Si(110) surface with its remaining dangling bonds terminated by H, reaction SiH3CH3(g) → SiH2CH3* + H* (dissociative adsorption) at two top atoms that surface each other across a trough (bare Si and bare Si), 1.25 nm² surface cell
functional: rev-vdW-DF2//r2SCAN+rVV10
remark: r2SCAN+rVV10 missed its lab check on barriers
activation barrier (from the adsorbed state): 0.04 eV
transition-state energy (relative to the separated reactants): -0.37 eV
reverse barrier: 2.02 eV
overall barrier (largest rise from any state to a later one): 0.04 eV